Zn-substituted wurtzite MgO (8 Zn replacing Mg, 16 formula units), one quasi-random cell, stress-free; GGA-PBEsol (remark: not checked against measurements; the wurtzite cell's phonons weren't tested); energy difference from the rocksalt polymorph: 5.6 meV per formula unit